Simulation summary

| Compound | Space group | Functional | Shear modulus G [GPa] | Young's modulus [GPa] |
|---|---|---|---|---|
| TiCuTeO$_{6}$ | C2, No. 5 | r2SCAN | 49 | 128 |
| AlCu$_{3}$Ho$_{3}$Si$_{2}$ | Amm2, No. 38 | r2SCAN | 65 | 162 |
| Ru$_{8}$Ca$_{4}$SrBaSi$_{8}$ | P4/mmm, No. 123 | r2SCAN | 52 | 126 |
| Ta$_{2}$HfB$_{2}$C$_{2}$ | P$\bar{6}$m2, No. 187 | r2SCAN | 229 | 548 |
| Ga$_{2}$Ir$_{2}$Lu$_{3}$Dy$_{5}$ | F$\bar{4}$3m, No. 216 | r2SCAN | 33 | 86 |
| Hf$_{2}$CsTe$_{3}$ | P$\bar{6}$m2, No. 187 | r2SCAN | 18 | 46 |
| NiScB$_{4}$ | Pbam, No. 55 | r2SCAN | 155 | 376 |
| Er$_{3}$TbBr$_{6}$ | P2/m, No. 10 | r2SCAN+rVV10 | 11 | 27 |
| GdLi$_{2}$SiN$_{3}$ | C2/m, No. 12 | r2SCAN | 57 | 141 |
| Au$_{3}$Co$_{2}$Ta$_{3}$ | P4/mmm, No. 123 | r2SCAN | 44 | 123 |
| PdCo$_{2}$Mn$_{2}$Sb$_{2}$ | P$\bar{4}$m2, No. 115 | r2SCAN | 53 | 138 |
| Zn$_{3}$La$_{3}$As$_{3}$N$_{2}$ | Pmmn, No. 59 | r2SCAN+rVV10 | 33 | 87 |